Simulation summary

crystal; symmetry; case; functional; remark; result
Ca2Rh3As; R-3m; neutral As-on-Rh antisite, 24-atom cell; r2SCAN meta-GGA; -; "mean outward relaxation of the nearest neighbours around the defect 0.030 Å; maximum atomic displacement in the host lattice 0.161 Å"
ZnO2; Pa-3; Mg substituting for Zn, 25% Mg; HSE06 hybrid DFT; -; "unit cell dimension a 4.873 Å; average distance from the dopant site to its 6 nearest neighbors 2.089 Å; change in cell volume per atom -0.728 %"
VMoO5 (vanadyl molybdate); Cm; (0 1 0) surface plane, slab thickness = 3.7 Å; r2SCAN meta-GGA; -; "average distance from each atom to its closest neighbor 1.714 Å; film thickness (nucleus to nucleus) 2.404 Å; shortest interatomic contact 1.576 Å"
strontium silver gallium sulfide SrAg2GaS4; I-42m; -; r2SCAN meta-GGA; -; average volume per atom 21.8 Å3/atom
BaYIn2 intermetallic; P4/mmm; neutral vacant Ba site (Va_Ba), calculated in a cell of 32 atoms; r2SCAN meta-GGA; -; "mean outward relaxation of the nearest neighbours around the defect -0.075 Å; maximum atomic displacement in the host lattice 0.266 Å"
CoPd3 intermetallic; I4/mmm; substitutional Ni impurity at the Pd site (Ni_Pd) (site 2 of 2), 1 of 24 replaced; r2SCAN meta-GGA; -; "electronic DOS in a window of about ±0.4 eV centered on the Fermi energy 0.929 states/eV per atom; spin polarization near the Fermi level -52.59 %; M_tot per cell 24.58 μ_B; highest spin moment of any atom 2.348 μ_B"
palladium silver sulfide Pd3Ag2S; P4132; neutral Pd-on-S antisite defect (Pd_S), relative to the pure elements, supercell of 24 atoms; BLYP; doubtful: it includes the strain energy of another functional's geometry; E_f 1.87 eV
barium zinc silicide BaZnSi; P63/mmc; (11-20) surface plane, slab thickness = 8.6 Å; r2SCAN+D3(BJ)-ATM; -; surface formation energy 0.90 J/m^2
In2GaNSb2; P3m1; -; MACE-MPA-0 (machine-learned potential); -; E_form 0.17 eV/atom
SrMg2Zn2 intermetallic; I4/mmm; (1 0 0) surface plane, slab thickness = 13.3 Å; DFT (PBEsol); -; electronic DOS in a window of about ±0.2 eV centered on the Fermi energy 0.622 states/eV per atom
ordered Hg0.2Zn0.8Te; I-4m2; substitutional Bi impurity at the Te site (Bi_Te) (site 1 of 3), 1 of 25 replaced; PET-OMat-S+D3(BJ) (machine-learned potential); -; ΔE_sub 1.75 eV
Cd2Hg3Se3Te2; Cm; P substituting for Se (site 3 of 3), 1 in 9; HSE06 hybrid DFT; -; calculated E_gap (HOMO-LUMO) 0.000 eV